First-principles data

orthorhombic strontium palladium gold germanide Sr$_3$Pd$_2$Au$_2$Ge$_4$ (Immm) | DFT-r2SCAN | number of electrons in occupied 4d states per Pd atom: 9.4 | occupied Pd 4d band centre relative to E$_F$: -3.12 eV | number of electrons in occupied 5d states per Au atom: 9.6 | occupied Au 5d band centre relative to E$_F$: -5.01 eV | number of electrons in occupied 4s states per Ge atom: 1.6 | occupied Ge 4s band centre relative to E$_F$: -8.57 eV
hexagonal lead selenide PbSe (P6$_3$/mmc) | DFT-HSE06 | calculated direct band gap: 0.47 eV | calculated band gap including spin-orbit coupling: 0.00 eV; vs expt.: PbSe (halite, Fm-3m): band gap = 0.26 eV (298 K); PbSe (rocksalt, Fm-3m): smallest direct gap = 0.29 eV (300 K)
monoclinic C$_4$H$_5$N$_5$O$_2$ (P2$_1$/c) | r2SCAN+rVV10 shifted to the HSE06 gap | RI at 589 nm (vibration direction 19° from a): 1.53 | real part of the refractive index for E ∥ b at 589 nm: 1.81 | refractive index n for 589 nm light polarised at 11° to the c axis: 1.93
monoclinic tin tantalum telluride SnTa$_2$Te$_4$ (P2$_1$/c) | DFT-HSE06 | calculated band gap: 0.07 eV
monoclinic lanthanum iron tungsten oxide LaFeWO$_6$ (Pc) | r2SCAN+U | rigidity modulus: 67.6 GPa | tensile modulus: 179 GPa | lateral contraction ratio ν: 0.33 | density ρ: 6.76 g/cm³ | bulk modulus B: 171 GPa | universal anisotropy index A^U: 0.14
Y4AuTe2S (P2/m) | r2SCAN+rVV10 | incompressibility: 70 GPa
tetragonal Cr-Rh-Ir compound CrRhIr$_6$ (P4/mmm) | DFT-r2SCAN | number of electrons in occupied 3d states per Cr atom: 5.0 | occupied Cr 3d band centre relative to E$_F$: -2.49 eV | number of electrons in occupied 4d states per Rh atom: 8.1 | occupied Rh 4d band centre relative to E$_F$: -3.46 eV | number of electrons in occupied 5d states per Ir atom: 7.8 | occupied Ir 5d band centre relative to E$_F$: -3.79 eV
monoclinic C$_4$H$_9$NO$_4$S (Pc) | r2SCAN+rVV10 | electron effective mass: 2.80 m_0